First-principles data

Within ωB97X-D3(BJ), an intermediate of the gas-phase ligand exchange Rh(Me-amd)(CO)2 + AlCl3 → RhCl(CO)2 + Al(Me-amd)Cl2 (singlet, with both the old and the new bonds; Me-amd: N,N'-dimethylacetamidinate) is found to have a Rh–N distance (bond broken in the reaction) of 2.06 Å, a rhodium-nitrogen bond order from Mayer analysis for the bond that the reaction breaks of 0.43, an Al–Cl distance (bond broken in the reaction) of 2.23 Å, an aluminum-chlorine bond order from Mayer analysis for the bond that the reaction breaks of 0.75, a distance between the Rh and Cl atoms that become bonded in the reaction of 2.40 Å and a MBO of the Rh–Cl bond that forms in the reaction of 0.53.